Calculated properties

SnInAlSrO₆ (R3) was studied in r2SCAN50, where its computed bandgap energy equals 7.4 eV.

Within LAK, Al₃NP₂ (P4̄m2) (+3% uniaxial strain along [001], other dimensions held) is found to have a computed bandgap energy of 0.9 eV.